Q³ α-cristobalite SiO2(101) surface (4.9 SiOH nm⁻²), band of the rock of CH3 bonded to O (4 modes per cell) at the reacting site after the step O-Hf(OMe)3* + H2S → O-Hf(OMe)2(SH)* + MeOH (earlier: Hf(OMe)4 monomer binds at O-H and loses OMe as MeOH), 1.6 nm² surface cell by rev-vdW-DF2 (remark: not checked against measurements; the product may have lower forms) -> infrared intensity (per cell, field normal to the surface) 3.4 km/mol
RhAl (space group Pm-3m), Bi migration by the vacancy mechanism, on Al's site, paired with a vacancy of Al, rich limits set by the pure elements or spontaneous vacancies, ignoring other compounds by PBEsol on r2SCAN geometries (remark: the same calculation in r2SCAN missed its lab check; an upper bound; diffusion in real samples may be far faster) -> activation energy of diffusion with equilibrium vacancies (Rh-rich) 1.46 eV, activation energy of diffusion with equilibrium vacancies (Al-rich) 3.39 eV
Ti(N(CH3)2)2Cl2 adsorbed on Si-terminated C54-TiSi2(111) precovered with 13.9 H per nm², supercell area of 1.36 nm² by r2SCAN+rVV10//rev-vdW-DF2 (remark: the same calculation in rev-vdW-DF2 missed its lab check on clean surfaces; the surface itself rearranges; may include a further rebuilding of the surface; it binds differently on the clean surface) -> change in adsorption energy from the clean surface (positive if weaker) 1.16 eV
amorphous Al2O3 film between (110)-oriented tungsten electrodes, W atom (bonded to 1 O at 2.16 Å, 8 W at 2.62 to 3.22 Å and 1 Al at 3.06 Å; in the electrode's outer plane) in a stack by PBEsol ΔSCF on r2SCAN geometries (remark: atoms' shifts narrowly missed their lab check; one small model of the interface; the stack has a lower, rebuilt form) -> core-level W 4f7/2 binding energy (from the Fermi level, calibrated to one measured line) 31.19 eV, core-level W 4f binding-energy shift (relative to the mean line inside the electrode) 0.05 eV, initial-state part of the W 4f shift (relative to the mean line inside the electrode) 0.17 eV, final-state (screening) part of the W 4f shift (relative to the mean line inside the electrode) -0.12 eV
reaction Ru(Me-amd)2(CO)2* → Ru(CH3NC(CH3)NCH2)(Me-amd)(CO)2* + H* on Al-terminated RuAl(100) precovered with 2.5 CH3 per nm², 1.61 nm² cell, Me-amd: N,N'-dimethylacetamidinate by harmonic transition-state theory on rev-vdW-DF2 (remark: this method missed its lab check on clean surfaces' barriers; the barrier may be far too high, as the path may not begin at the reactant's lowest pose; any barrier to entering the layer is left out; may be too fast, as any rise to the separated fragments isn't counted) -> log10 of the reaction probability per collision from the gas (300 °C, if the layer doesn't block it) 0.0
4H-SiC, C–C defect pair (C_i–C_i), most favourable atomic arrangement for each defect charge by r2SCAN (remark: not checked against measurements) -> transition level above valence band (+1/0) 0.46 eV, pressure coefficient of the transition level's height above the valence band (+1/0) 8 meV/GPa, pressure coefficient of the transition level's depth below the conduction band (+1/0) -5 meV/GPa
clean TiN(100), Cl atom (in Cl3Ti; bonded to Ti, and to Ti of the surface; one of 3 alike) of the adsorbed product of the step TiCl4 → TiCl3* + Cl*, adsorption density 0.86 nm⁻² by r2SCAN ΔSCF on r2SCAN+rVV10 geometries (remark: its lab check passed, but had no case like this; not fully relaxed in its magnetic state; the product may have lower forms) -> core-level Cl 2p3/2 binding energy (from the Fermi level, calibrated to one measured line) 199.22 eV
hydroxylated monoclinic HfO2(-111) surface (2.3 terminal OH/nm², 2.3 bridging OH/nm²), surface O atom (bonded to Hf, and to Sb of the adsorbate; accepting an H bond from O; level with the adsorbate-free surface's top heavy atom) beside the adsorbed product of the step O-H* + Sb(NMe2)3 → O-Sb(NMe2)2* + HNMe2, adsorption density 0.76 nm⁻² by HSE06 ΔSCF on r2SCAN+rVV10 geometries (remark: its lab check passed, but had no case like this; the product may have lower forms; less sure, as electrons probably drifted into a level that the hole pulls down) -> core-level O 1s binding energy (from the vacuum level of the adsorbate-free surface, calibrated to one measured line) 535.36 eV, core-level O 1s binding-energy shift (relative to the substrate's own line) 0.17 eV
polar orthorhombic (Pca21) Hf0.5Zr0.5O2 with La on 3.12% of the cation sites and F on 1.56% of the anion sites, stress-free, one quasi-random Zr16Hf15LaO63F cell, uniform polarization reversal with oxygen crossing the cation planes, through Pbcm by LDA (remark: the same calculation in r2SCAN+rVV10 missed its lab check; real films switch at far lower fields) -> intrinsic coercive field from the path's steepest slope (forward) 16.5 MV/cm, intrinsic coercive field from the path's steepest slope (backward) 16.6 MV/cm
surface reaction CH3CHCH2N(CH3)CH3* → CH3CHCHN(CH3)CH3* + H* over θ-CuAl2(101) (Al/Cu termination) by rev-vdW-DF2 (remark: this method missed its lab check) -> activation barrier from the adsorbed reactant 1.11 eV
gas-phase reaction SiH2(OCH3)2 + SiH4 ⟶ 2 SiH3OCH3 by CCSD(T)//ωB97X-D3(BJ) (remark: not checked against measurements; part of the path wasn't followed, so the barrier may be higher) -> transition-state enthalpy at 298 K (relative to the separated reactants, singlet path) 106.4 kJ/mol
initially bare Si(100), with buckled dimers (p(2×2)), then modified (added Cl: 8.5 per nm²), recoil ejection of SiCl2 from the surface, kick along the outward normal to the group SiCl2 as a whole, which has 2 Si-Si bonds to the surface and whose Si lies 3.57 Å below the highest atom, 1.18 nm² cell at 0 K, one trajectory after a recoil of 6.226 eV by r2SCAN molecular dynamics -> rise of the SiCl2 (at 401.81 fs) 3.52 Å, rise of the SiCl2 (at 489.25 fs) 4.01 Å, rise of the SiCl2 (at 572.72 fs) 4.51 Å
gas-phase ligand exchange NiH(tmeda)Cl + BH3 → NiH2(tmeda) + BH2Cl, tmeda: tetramethylethylenediamine by PW6B95-D3(BJ)//ωB97X-D3(BJ) (remark: not checked against measurements; a ground state's spin is unsure) -> transition-state enthalpy at 298 K (relative to the separated reactants, triplet path, step 1 of 2) -6.3 kJ/mol
pristine silver (111) substrate, C atom (in C2H5; bonded to 2 H and C, and to Ag of the surface) of the adsorbed product of the step ZnEt2 → ZnEt* + Et*, adsorption density 0.87 nm⁻² by PBEsol ΔSCF on r2SCAN+rVV10 geometries (remark: its lab check passed, but had no case like this; the product may have lower forms) -> core-level C 1s binding energy (from the Fermi level, calibrated to one measured line) 282.88 eV
the reaction CH3CH2I* → C2H5* + I* on Ru(0001) precovered with 4.9 I per nm², 1.02 nm² cell by optB88-vdW//rev-vdW-DF2 (remark: not checked against measurements) -> reaction energy (each species adsorbed separately) -0.59 eV
single Br atom on suspended graphene containing a 21.8° pentagon-heptagon tilt grain boundary by r2SCAN+rVV10 (remark: bonds of the sheet break open; a lower site may be missing; the atom probably desorbs more easily than it passes) -> zero-point correction to the barrier to pass through the sheet from where it lands 0.03 eV
CoSi2 (space group Fm-3m), cleavage through a sheet of B on Si sites in the (111) plane, fluorite-type structure, 2.05 B per nm² or 1 per 4 primitive cells of the plane, neutral cell, cut between atomic planes 1.53 Å apart, with Si outermost on both sides, with B on the relaxed surface after cleaving by r2SCAN -> work function (of the face with B) 5.08 eV
rutile SnO2, Cd-on-Sn substitution, charge -1, spin 1/2, about C2h symmetry, nucleus: Sn with 6 O at 1.98 to 2.08 Å, 3.89 Å from the atom with the most spin, mean of 2 alike by PBEsol on HSE06 geometries -> net spin on the atom (in its Voronoi cell) 0.000 electrons
pristine (111) facet of Au, ordered monolayer of the alcohol C12H26O (R-OH → RO* + ½ H2, R = dodecyl), molecular coverage 5.49 nm⁻², 2 per periodic cell by optB88-vdW on rev-vdW-DF2 geometries (remark: not checked against measurements; without the herringbone reconstruction) -> reaction energy per molecule (from the uncoated surface and the gas, negative if favourable) -0.54 eV
reaction MoH2(EtCp)2* → MoH2(cyclo[C(CH2CH2)CHCHCHCH])(EtCp)* + H* on Mo(110) precovered with 9.1 H per nm², supercell area of 1.75 nm² by harmonic transition-state theory on r2SCAN+rVV10//rev-vdW-DF2 (remark: the same calculation in rev-vdW-DF2 missed its lab check on clean surfaces' barriers; may be too fast, as any rise to the separated fragments isn't counted) -> log10 of the reaction probability per collision from the gas (300 °C, if the layer doesn't block it) 0.0
MoF6* → MoF5* + F* step on Si-terminated t-MoSi2(112) at a N(CH3)2 precoverage of 3.2 nm⁻², supercell area of 1.24 nm² by harmonic transition-state theory on RPBE//rev-vdW-DF2 (remark: the saddle is mainly another motion than the bond's breaking; may be too fast, as any rise to the separated fragments isn't counted) -> log10 of the forward rate constant in s⁻¹ (200 °C) 3.3, log10 of the forward rate constant in s⁻¹ (300 °C) 4.8, log10 of the forward rate constant in s⁻¹ (400 °C) 5.9
In2O3 (amorphous), O atom (bonded to 3 In; 3.06 Å from the defect) at an O vacancy (charge 0; the missing O was bonded to 4 In; nearest metals In at 1.9 Å, In at 2.1 Å, In at 2.3 Å, In at 2.8 Å and In at 3.9 Å) by LAK on r2SCAN geometries (remark: such values missed their lab check; a learned potential made the glass; the structure isn't a minimum in HSE06; it may ionize in a larger cell) -> quadrupole coupling C_Q of ¹⁷O 3.61 MHz
amorphous InGaZnO4, O atom (bonded to 1 In, 1 Ga and 1 Zn; 3.64 Å from the defect) at an O vacancy holding one H (charge -1; as H on metal; the missing O was bonded to 2 Ga and 1 Zn; nearest metals Ga at 1.4 Å, Zn at 1.9 Å, Ga at 2.3 Å, Ga at 3.0 Å and Zn at 3.4 Å) by LAK on r2SCAN geometries (remark: such values missed their lab check; a learned potential made the glass; it may ionize in a larger cell; metals trap two of the electrons, and in HSE06 such forms are almost never as stable as charge +1) -> quadrupole coupling C_Q of ¹⁷O 3.23 MHz
V2N (space group P-31m), dissolved Re, rich limits set by the pure elements or spontaneous vacancies, ignoring other compounds by optB86b-vdW on r2SCAN geometries (remark: the same calculation in r2SCAN missed its lab check) -> equilibrium activation energy of diffusion by V vacancies, from its most stable site (V-rich) 5.78 eV, equilibrium activation energy of diffusion by V vacancies, from its most stable site (N-rich) 4.13 eV